DFT results

* AlIrW6 (Pm-3, cubic): GGA-PBEsol density of states within about 0.2 eV of the Fermi level 0.847 states/eV per atom, shear modulus (Hill average) 135.9 GPa, Young's modulus (Hill average) 354.7 GPa, elastic constant C11 599.1 GPa, elastic constant C12 154.9 GPa, elastic constant C44 96.74 GPa
* NbHfC2 (P-6m2, hexagonal): HSE06 hybrid DFT density of states within about 0.2 eV of the Fermi level 0.221 states/eV per atom, mean Fermi velocity 7.328 10⁵ m/s
* In5Sr (P6/mmm, hexagonal), +2.25% shear strain between [11-20] and [0001]: r2SCAN meta-GGA density of states within about 0.2 eV of the Fermi level 0.469 states/eV per atom, energy relative to the unstrained cell 0.826 meV/atom, shear stress 0.414 GPa
* AsSeO (I4/mmm, tetragonal): GGA-PBEsol density of states within about 0.2 eV of the Fermi level 0.122 states/eV per atom
* 1T-palladium diselenide, at 1 GPa: vdW-DF-C09 density of states within about 0.2 eV of the Fermi level 0.427 states/eV per atom, mean Fermi velocity 5.814 10⁵ m/s
* WMo4C5 (P-6m2): HSE06 hybrid DFT density of states within about 0.2 eV of the Fermi level 0.145 states/eV per atom
* SnHg4Se3Te2 (R3m, rhombohedral): TPSS (remark: doubtful) density of states within about 0.2 eV of the Fermi level 0.330 states/eV per atom
* InSr3O (Pm-3m, cubic): HSE03 density of states within about 0.2 eV of the Fermi level 0.758 states/eV per atom
* PtRh2Zn (Cmmm): DFT-LDA density of states within about 0.2 eV of the Fermi level 0.925 states/eV per atom, mean Fermi velocity 4.292 10⁵ m/s
* AuPdPtZr (Pmmm, orthorhombic): MGGAC density of states within about 0.2 eV of the Fermi level 1.189 states/eV per atom, mean Fermi velocity 2.235 10⁵ m/s
* CuPt3Mo4 (Cmm2, orthorhombic): GGA-PBEsol density of states within about 0.2 eV of the Fermi level 0.637 states/eV per atom, shear modulus (Hill average) 127.7 GPa, Young's modulus (Hill average) 333.5 GPa, Poisson's ratio (Hill average) 0.305, longitudinal speed of sound in a polycrystal 5.562 km/s, transverse speed of sound in a polycrystal 2.944 km/s
* Cu2LaSrSb2 (P-3m1, trigonal): DFT-LDA density of states within about 0.2 eV of the Fermi level 0.371 states/eV per atom
* Ca2ZnNi2 (Immm), -0.8% biaxial strain in the (100) plane: r2SCAN meta-GGA density of states within about 0.2 eV of the Fermi level 0.495 states/eV per atom, energy relative to the unstrained cell 0.666 meV/atom, mean in-plane stress, positive in tension -0.754 GPa
* InZnTi2 (P4/mmm, tetragonal): HSEsol density of states within about 0.2 eV of the Fermi level 0.638 states/eV per atom, mean Fermi velocity 4.165 10⁵ m/s, shear modulus (Hill average) 62.65 GPa, Young's modulus (Hill average) 160.0 GPa, elastic constant C11 175.5 GPa, elastic constant C12 80.19 GPa
* Ta2TiSb (Ama2, orthorhombic): revTPSS (remark: doubtful: the average over energy may be far from the value at the Fermi level itself, and can even change the other way) density of states within about 0.2 eV of the Fermi level 1.048 states/eV per atom
* Ga4Ag2YCa (Amm2, orthorhombic): DFT-LDA density of states within about 0.2 eV of the Fermi level 0.330 states/eV per atom